We ran r2SCAN on Na₂Si₃P₃ (space group C2/m) and found that its distance to the convex hull is 0.0 meV atom⁻¹, its energy of cohesion is 3.67 eV per atom and its mass per unit volume is 2.17 g/cm3.
We ran r2SCAN on CaFe2O4-type BaGd₂O₄ and found that its elastic modulus c44 is 57.6 GPa, its elastic modulus c55 is 54.8 GPa and its elastic modulus c66 is 51.5 GPa.
When TlMnCrI₆ (space group P312) is calculated with HSE06, the calculated smallest valence-to-conduction band separation at the same k-point is 1.41 eV and the calculated E_g^SOC is 1.02 eV.
We ran r2SCAN+rVV10 shifted to the HSE06 gap on C36H34N4O4 (space group P-1) and found that its calculated E_onset − E_g is 0.07 eV, its E_onset (direct absorption, α = 10/μm) is 2.14 eV, its linear absorption coefficient (direct transitions, 589 nm) is 0.00 per μm and its theoretical maximum power conversion efficiency of a 0.5 μm thick solar cell from direct absorption is 10.5 %.